r2SCAN meta-GGA gives W<sub>2</sub>CoNi (Pmm2) (remark: without LO-TO splitting) a top optical phonon of 263 cm⁻¹.
PBEsol+D4 predicts that MgSe (P4<sub>2</sub>/mnm) (+1.6% biaxial strain in the (100) plane) (remark: without LO-TO splitting) has a top optical phonon of 311 cm⁻¹.
HSE06 hybrid DFT gives Sc2CoIn (P4/mmm) (-0.5% biaxial strain in the (100) plane) (remark: without LO-TO splitting) a top optical phonon of 263 cm⁻¹.
r2SCAN meta-GGA gives BaZn2GeAl (I4mm) (remark: without LO-TO splitting) a top optical phonon of 268 cm⁻¹.
r2SCAN meta-GGA gives LiZn2ScO4 (I-42m) (remark: without LO-TO splitting) a top optical phonon of 620 cm⁻¹.
DFT (PBEsol) predicts that RbYS<sub>2</sub> (R-3m) (at 0.5 GPa) (remark: without LO-TO splitting) has a top optical phonon of 271 cm⁻¹.
Stillinger-Weber (force field) predicts that CdHg<sub>2</sub>ZnTe<sub>4</sub> (P-4m2) (remark: without LO-TO splitting) has a top optical phonon of 256 cm⁻¹.
MACE-MPA-0 (machine-learned potential) predicts that Pb<sub>4</sub>CdSTe<sub>4</sub> (R-3m) (+2% uniaxial strain along [1-100]) (remark: without LO-TO splitting) has a top optical phonon of 209 cm⁻¹.
N12 gives HgZnTe2 (I-42d) (at 3 GPa) (remark: without LO-TO splitting) a top optical phonon of 201 cm⁻¹.
DFT (PBEsol) predicts that RbMg<sub>4</sub>Bi<sub>3</sub> (P4/mmm) (remark: without LO-TO splitting) has a top optical phonon of 256 cm⁻¹.
DFT (PBEsol) predicts that Si<sub>4</sub>C<sub>3</sub>Ge (Pmm2) (remark: without LO-TO splitting) has a top optical phonon of 798 cm⁻¹.
HSEsol+SOC gives Ag<sub>2</sub>HgSiSeTe<sub>3</sub> (Cm) (remark: without LO-TO splitting) a top optical phonon of 398 cm⁻¹.
DFT (PBEsol) gives AgGaCl3Br (P1) (+2% uniaxial strain along [100]) (remark: without LO-TO splitting) a top optical phonon of 353 cm⁻¹.
DFT (PBEsol) predicts that Ca4SeTe3 (Cmmm) (+1.5% uniaxial strain along [010]) (remark: without LO-TO splitting) has a top optical phonon of 237 cm⁻¹.
PET-OMat-S+D3(BJ) (machine-learned potential) predicts that MgVI<sub>4</sub> (R-3m) (+1.2% uniaxial strain along [11-20]) (remark: without LO-TO splitting) has a top optical phonon of 285 cm⁻¹.
HSE06 hybrid DFT gives Sc<sub>2</sub>RuPt (P4/mmm) (+2% biaxial strain in the (100) plane) (remark: without LO-TO splitting) a top optical phonon of 330 cm⁻¹.